Simulation summary

- hexagonal K₃NaRe₂O₉ (space group P6₃/mmc, #194): DFT (r2SCAN) mean atoms-in-molecules (AIM) basin volume for K 19.1 Å^3, mean atoms-in-molecules (AIM) basin volume for Na 7.8 Å^3, mean atoms-in-molecules (AIM) basin volume for Re 8.9 Å^3, mean atoms-in-molecules (AIM) basin volume for O 15.6 Å^3